{"compound": "CaGa₂", "space_group": "R3̄m", "method": "PBEsol", "density of states within about 0.2 eV of the Fermi energy [states/eV per atom]": 0.501, "avg. Fermi velocity v_F [10⁵ m/s]": 6.777, "orientationally averaged unscreened plasma frequency [eV]": 5.726, "in-plane Drude plasma frequency [eV]": 6.412, "free-carrier plasma energy in the c direction [eV]": 4.019, "mean ρ_0 × λ over crystal directions [10⁻¹⁶ Ω m²]": 12.84}
{"compound": "niobium", "method": "PBE", "density of states within about 0.2 eV of the Fermi energy [states/eV per atom]": 1.481, "avg. Fermi velocity v_F [10⁵ m/s]": 5.730}
{"compound": "Ge₂NiSi₂V", "space_group": "F222", "method": "LDA", "density of states within about 0.2 eV of the Fermi energy [states/eV per atom]": 0.784}
{"compound": "Co2IrPd2Si5", "space_group": "P4mm", "method": "PBEsol", "density of states within about 0.2 eV of the Fermi energy [states/eV per atom]": 0.576}
{"compound": "Al₅CoCu", "space_group": "Cm", "system": "biaxial ε_∥ = -1%, (010) plane", "method": "PBEsol", "density of states within about 0.2 eV of the Fermi energy [states/eV per atom]": 0.431, "E_strained − E_unstrained [meV/atom]": 1.220, "mean in-plane stress σ_∥ (positive = tensile) [GPa]": -1.336}
{"compound": "ZrPd5", "space_group": "F-43m", "method": "PW91", "density of states within about 0.2 eV of the Fermi energy [states/eV per atom]": 0.726}
{"compound": "Bi₂CaHg₂", "space_group": "P3̄m1", "method": "LDA", "density of states within about 0.2 eV of the Fermi energy [states/eV per atom]": 0.324}
{"compound": "NiSi₄Ta₃", "space_group": "Pm", "system": "(001) plane strained biaxially by -4.5%, remaining dimensions unchanged", "method": "PBEsol", "remark": "doubtful: the average over energy may be far from the value at the Fermi level itself, and can even change the other way", "density of states within about 0.2 eV of the Fermi energy [states/eV per atom]": 0.394}
{"compound": "Al₇Si", "space_group": "P4/mmm", "method": "PBEsol", "density of states within about 0.2 eV of the Fermi energy [states/eV per atom]": 0.396}
{"compound": "N₂TaV", "space_group": "Cm", "method": "PBEsol", "density of states within about 0.2 eV of the Fermi energy [states/eV per atom]": 0.418}
{"compound": "CdSe₂Sn", "space_group": "P4mm", "method": "rev-vdW-DF2", "density of states within about 0.2 eV of the Fermi energy [states/eV per atom]": 0.231, "avg. Fermi velocity v_F [10⁵ m/s]": 4.066}
{"compound": "CuN₂TiTl", "space_group": "P4̄m2", "method": "r2SCAN", "density of states within about 0.2 eV of the Fermi energy [states/eV per atom]": 0.188}